* a-CaMgSi$_{2}$O$_{6}$, reaction Ca-O + HF → Ca-F + H-O of one molecule with one Ca-O bond, at one 2.31 Å bond picked for a low transition state, with the attacked Ca bonded to 6 O, and the leaving O to 1 Si and 2 Ca at angles of 108° and 132° to the bond, before the molecule comes: r2SCAN+rVV10 (remark: a learned potential made the glass) net charge on the attacked Ca by Bader partitioning 1.66 e, Bader effective charge of the departing O atom -1.56 e
* reaction ScCp2Cl* → ScCp2* + Cl* on Al/Sc-terminated Al3Sc(111) precovered with 10.3 H per nm², lateral cell area: 2.03 nm²: RPBE//rev-vdW-DF2 (remark: any barrier to entering the layer is left out) energy of the activated complex relative to the reactant in the gas phase 0.92 eV
* α-cristobalite SiO2(101) with 4.9 single silanols per nm², reaction Fe(CO)5 → Fe(CO)4* + CO (neutral ligand's displacement), 1.63 nm² cell: r2SCAN+rVV10 bond distance of the new Fe-O bond in the product state 2.13 Å
* HI decomposition (HI* → H* + I*) over F-modified Rh(111) with 11.9 F adatoms per nm², lateral cell area: 1.01 nm²: harmonic transition-state theory on rev-vdW-DF2 (remark: this method missed its lab check on clean surfaces' barriers; an adsorbed state may be short-lived; no saddle, as the path falls straight to the products) log₁₀ of the forward rate constant k$_{f}$ (s⁻¹) at 200 °C 11.6, log₁₀ of the forward rate constant k$_{f}$ (s⁻¹) at 300 °C 11.6, log₁₀ of the forward rate constant k$_{f}$ (s⁻¹) at 400 °C 11.7
* dissociation step *CH$_{2}$C(CH$_{2}$)NCCH$_{2}$ → *CH$_{2}$CNCCH$_{2}$ + *CH$_{2}$ on the (110) facet of CoSi$_{2}$ terminated by both Co and Si: optB88-vdW//rev-vdW-DF2 (remark: the same calculation in rev-vdW-DF2 missed its lab check) reaction barrier measured from the adsorbed reactant 1.43 eV
* 2H-WS$_{2}$ (space group #194), complex of Nb incorporated on the W sublattice and Cl incorporated on the S sublattice, 2H polytype, at the measured lattice, charge 0, atom: Cl with 2 W at 2.47 Å, 1 Nb at 2.50 Å and 4 S at 3.14 to 3.17 Å, part of the defect: r²SCAN QTAIM atomic charge of Cl in the ground state -0.54 e
* PtSSe (Se/Pt/S, bottom to top) atop monolayer ZrS$_{2}$, AbC AcB stacking, sites labeled bottom to top, uppercase for anions and lowercase for cations, strained to the same lattice parameter: LDA (remark: not checked against measurements) perpendicular distance between facing atomic planes of neighbouring layers 2.852 Å, potential step ΔV (upper minus lower vacuum) -612.0 mV, interlayer shear mode of rigid layers 18.4 cm^-1, rigid-layer breathing mode frequency 38.4 cm^-1
* wurtzite AlN with Mg on 8.33% of the cation sites and Zr on 8.33% of the cation sites, (0001) film at -2% biaxial strain, one quasi-random Al40Mg4Zr4N48 cell, lowest unconstrained path found for polarization reversal in 48 formula units: r2SCAN+rVV10 (remark: not checked against measurements) energy barrier to polarisation reversal, ΔE$_{b}$ 89.7 meV per formula unit
* GaN, complex of the Ga vacancy and Si incorporated on the Ga sublattice, charge 0, C1 symmetry, atom: the defect's Si, with 4 N as neighbours: r²SCAN (remark: the ground state's spin is unsure) largest principal self-force constant with all other atoms frozen 38.2 eV/Å², middle eigenvalue of the on-site force-constant matrix with all other atoms held fixed 27.5 eV/Å², smallest eigenvalue of the on-site force-constant matrix with all other atoms held fixed 26.1 eV/Å²
* Nb(CH$_{3}$)$_{3}$Cl$_{2}$ on N(CH$_{3}$)$_{2}$-covered, Si-terminated NbSi$_{2}$(10$\bar{1}$2) (N(CH$_{3}$)$_{2}$ coverage 3.3 nm⁻²), lateral cell area: 1.53 nm²: rev-vdW-DF2 (remark: the search may have missed a lower arrangement of the layer; a rough estimate, and no saddle; the path's top lies elsewhere) E$_{pen}$ through the adlayer (relative to the gas phase) 0.91 eV
* O vacancy in the interfacial region of orthorhombic Hf$_{0.5}$Zr$_{0.5}$O$_{2}$(100) on amorphous SiO$_{2}$, 3.0 Å into the orthorhombic Hf0.5Zr0.5O2 from interface 1, total charge +2, reaction: H in the O vacancy + H on a nearby anion → the vacancy + H2: HSE06 + transition-state theory with a kT/h prefactor (remark: one path at one site in one model; not checked against measurements) log10 of the reverse-reaction rate per second with zero-point vibrational energy correction, 125 °C 9.5, log10 of the reverse-reaction rate per second with zero-point vibrational energy correction, 400 °C 11.1
* monoclinic ZrO$_{2}$, complex of Ta incorporated on the Zr sublattice and Ca incorporated on the Zr sublattice, charge -2, spin 1/2, about C1 symmetry, nucleus: Zr with 7 O at 2.06 to 2.27 Å, 3.43 Å from the atom with the most spin: r2SCAN on HSE06 geometries ∫(ρ↑ − ρ↓) dV over the atom's Voronoi cell 0.017 electrons